DFT results

1. Ti-terminated C49 TiSi2(010) / 4 atomic planes of hcp Ru(0001) / Ti-terminated C49 TiSi2(010) junction, listed from the bottom up, matched at 6:12:6 surface cells, strained by up to 2.4%, each crystal's close-packed rows turned from the last one's by 13° then 13°: r²SCAN (remark: an idealized interface) interlayer spacing (between the lower TiSi2 and the Ru) 2.15 Å, shortest Si–Ru distance across the interface between the lower TiSi2 and the Ru layer 2.42 Å, shortest Ti–Ru distance across the interface between the lower TiSi2 and the Ru layer 2.42 Å
2. C40 VSi2(0001) / 4 atomic planes of hcp Ru(0001) / C40 VSi2(0001) junction, listed from the bottom up, matched at 1:3:1 surface cells, strained by up to 2.2%, close-packed rows parallel: r²SCAN (remark: an idealized interface) interlayer spacing (between the Ru and the upper VSi2) 2.10 Å, shortest Ru–Si distance across the interface between Ru and the upper VSi2 2.34 Å, shortest Ru–V distance across the interface between Ru and the upper VSi2 2.60 Å
3. the CsCl-type RhAl(110) / C11b WSi2(110) junction, listed from the bottom up, matched at 11:8 surface cells, strained by up to 2.1%, each crystal's close-packed rows turned from the last one's by 13°: r²SCAN (remark: an idealized interface) interlayer spacing (between the lower RhAl and the upper WSi2) 2.32 Å, shortest Al(lower RhAl)–Si(upper WSi2) interatomic distance 2.55 Å, shortest Al(lower RhAl)–W(upper WSi2) interatomic distance 2.56 Å, shortest Rh(lower RhAl)–Si(upper WSi2) interatomic distance 2.39 Å, shortest Rh(lower RhAl)–W(upper WSi2) interatomic distance 2.50 Å
4. N-terminated rock-salt TiN(111) / C11b MoSi2(110) junction, listed from the bottom up, matched at 7:3 surface cells, strained by up to 0.6%, each crystal's close-packed rows turned from the last one's by 19°: r²SCAN (remark: an idealized interface) interlayer spacing (between the lower TiN and the upper MoSi2) 1.66 Å, shortest N(lower TiN)–Si(upper MoSi2) interatomic distance 1.82 Å, shortest N(lower TiN)–Mo(upper MoSi2) interatomic distance 2.11 Å, shortest Ti(lower TiN)–Si(upper MoSi2) interatomic distance 2.98 Å, shortest Ti(lower TiN)–Mo(upper MoSi2) interatomic distance 2.80 Å
5. the fcc Rh(111) / 7 atomic planes of Ta-terminated WC-type TaN(0001) / fcc Rh(111) junction, listed from the bottom up, matched at 16:13:16 surface cells, strained by up to 1%, each crystal's close-packed rows turned from the last one's by 14° then 14°, the two leads twinned: r²SCAN (remark: an idealized interface) interfacial interlayer distance at the upper TaN/Rh interface 2.24 Å, shortest N–Rh interatomic distance at the upper Rh/TaN interface 3.63 Å, shortest Ta–Rh interatomic distance at the upper Rh/TaN interface 2.46 Å
6. the Si-terminated fluorite CoSi2(111) / one sheet of graphene / Si-terminated fluorite CoSi2(111) junction, listed from the bottom up, matched at 3:7:3 surface cells, each crystal's close-packed rows turned from the last one's by 11° then 11°, the two leads aligned, taking the sheet's zigzag rows: r2SCAN+rVV10 (remark: an idealized interface) interlayer spacing (between the graphene and the upper CoSi2) 3.38 Å, shortest C-Si distance (between the graphene and the upper CoSi2) 3.39 Å
7. fcc iridium (111) junction with a 15-atomic-plane Ta-terminated rock-salt TaN(111) liner, listed from the bottom up, matched at 4:3:4 surface cells, strained by up to 0.7%, each crystal's close-packed rows turned from the last one's by 30° then 30°, the two leads aligned: r²SCAN (remark: an idealized interface; a lower structure may exist) lower-interface interlayer spacing, Ir–TaN 2.22 Å, min. Ir-N interatomic distance, Ir/TaN (bottom interface) 3.57 Å, min. Ir-Ta interatomic distance, Ir/TaN (bottom interface) 2.47 Å
8. bcc Mo(110) / B32 LiAl(110) junction, listed from the bottom up, matched at 4:1 surface cells, strained by up to 0.3%, close-packed rows parallel: r²SCAN (remark: an idealized interface) vertical spacing between the top Mo plane and the bottom LiAl plane 2.22 Å, shortest Mo-Li distance between the lower Mo and the upper LiAl 2.77 Å, shortest Mo-Al distance between the lower Mo and the upper LiAl 2.66 Å
9. fcc iridium (111) junction with a 15-atomic-plane N-terminated rock-salt TiN(111) liner, listed from the bottom up, matched at 16:13:16 surface cells, strained by up to 0.5%, each crystal's close-packed rows turned from the last one's by 14° then 14°, the two leads twinned: r²SCAN (remark: an idealized interface; a lower structure may exist) lower-interface interlayer spacing, Ir–TiN 1.88 Å, min. Ir-N interatomic distance, Ir/TiN (bottom interface) 1.99 Å, min. Ir-Ti interatomic distance, Ir/TiN (bottom interface) 2.90 Å
10. the hcp Ru(0001) / R-3m CaSi2(11-20) junction, listed from the bottom up, matched at 32:3 surface cells, strained by up to 1.1%, each crystal's close-packed rows turned from the last one's by 16°: r²SCAN (remark: an idealized interface; a lower structure may exist) vertical spacing between the top Ru plane and the bottom CaSi2 plane 2.12 Å, shortest Ru-Si distance between the lower Ru and the upper CaSi2 2.31 Å, shortest Ru-Ca distance between the lower Ru and the upper CaSi2 2.70 Å
11. Ta-terminated rock-salt TaN(111) / Si-terminated fluorite CoSi2(111) junction, listed from the bottom up, matched at 13:9 surface cells, strained by up to 0.3%, each crystal's close-packed rows turned from the last one's by 14°: r²SCAN (remark: an idealized interface) interlayer spacing (between the lower TaN and the upper CoSi2) 2.02 Å, shortest N(lower TaN)–Si(upper CoSi2) interatomic distance 3.18 Å, shortest N(lower TaN)–Co(upper CoSi2) interatomic distance 3.54 Å, shortest Ta(lower TaN)–Si(upper CoSi2) interatomic distance 2.43 Å, shortest Ta(lower TaN)–Co(upper CoSi2) interatomic distance 2.76 Å
12. C40 TaSi2(0001) / 4 atomic planes of hcp Ru(0001) / C40 TaSi2(0001) junction, listed from the bottom up, matched at 1:3:1 surface cells, strained by up to 1.3%, close-packed rows parallel: r²SCAN (remark: an idealized interface; a lower structure may exist) interlayer spacing (between the lower TaSi2 and the Ru) 2.07 Å, shortest Si–Ru distance across the interface between the lower TaSi2 and the Ru layer 2.47 Å, shortest Ta–Ru distance across the interface between the lower TaSi2 and the Ru layer 2.71 Å